the Au2CuSn3 (11-20) surface [R-3c] (thickness t = 11.1 Å) was studied in DFT (PBE), where its work function equals 4.16 eV.